First-principles data

SnMgO2, sheet, +1% biaxial strain in its plane | PBEsol | conduction-band effective mass: 0.80 m_0
KLaSn2O6 in P4/mmm | PBE | conduction-band effective mass: 0.21 m_0
Ge2SSe in P21/m, -0.8% uniaxial strain along [100] | rev-vdW-DF2 | conduction-band effective mass: 0.25 m_0
ordered Ge1.5Si1.5N4 in Pm, No. 6, under biaxial strain of +1% in the (010) plane | PBE+D3 | conduction-band effective mass: 0.42 m_0
NaCdBO3 in C2/c, No. 15, cell parameters taken from NaMgBO3 | PBEsol | conduction-band effective mass: 0.46 m_0
cubic ZrOS, +2.25% (001) biaxial strain, out-of-plane dimension fixed | PW91 | conduction-band effective mass: 1.02 m_0
wurtzite-derived ZnSiN2, under 20 GPa | r2SCAN | conduction-band effective mass: 0.38 m_0
CsLuS2 in R-3m, No. 166 | LDA | conduction-band effective mass: 0.45 m_0
SnSiO4 in P2, +1% uniaxial strain along [010] | PBEsol+D3 | conduction-band effective mass: 0.46 m_0
Cs2AgInCl6 double perovskite in Fm-3m, +2% uniaxial strain along [111] | mBJ | conduction-band effective mass: 0.40 m_0
Sn2GeSiO8 in C2 | PBEsol | conduction-band effective mass: 0.46 m_0
ordered Mg0.25Cd0.75S0.5Se0.5 in P3m1, No. 156 | SCAN | conduction-band effective mass: 0.15 m_0
Ge2Sb2Se2Te3 in Cm, No. 8 | PBEsol (remark: doubtful: the gap is so narrow that the bands may be inverted) | conduction-band effective mass: 0.19 m_0
Al3SbAs2 in P3m1, No. 156, under biaxial strain of -1.5% in the (0001) plane | PBE | conduction-band effective mass: 0.10 m_0
BaAl2HfO6 in P4/mmm, No. 123 | PBE | conduction-band effective mass: 0.56 m_0
YIn2N3 in C2/c, No. 15, -4.5% (001) biaxial strain, out-of-plane dimension fixed | r2SCAN | conduction-band effective mass: 0.19 m_0
ScInNb2O8 in P2, +3% shear strain between [001] and [010] | PBE | conduction-band effective mass: 1.86 m_0
Ba3ZrTi2O9 in P4/mmm, No. 123 | PBE | conduction-band effective mass: 0.63 m_0
Sc5In2N7 in I4/mmm, No. 139 | RPBE (remark: doubtful: the gap is so narrow that the bands may be inverted) | conduction-band effective mass: 0.24 m_0
SnCdO2 in P4mm, No. 99, cell parameters taken from SnZnO2 | mBJ | conduction-band effective mass: 0.41 m_0
Sc2Te3, sheet, +2% uniaxial strain along a shortest lattice vector | r2SCAN (remark: doubtful) | conduction-band effective mass: 0.56 m_0
KBSi2O6 in P212121 | PBEsol | conduction-band effective mass: 0.52 m_0
trigonal K1.5Na0.5CrO4, +3% uniaxial deformation along [0001], cell otherwise fixed | LDA (remark: doubtful) | conduction-band effective mass: 4.85 m_0
ordered CuAl0.5Ga0.5O2 in P-3m1, No. 164 | PBEsol | conduction-band effective mass: 0.54 m_0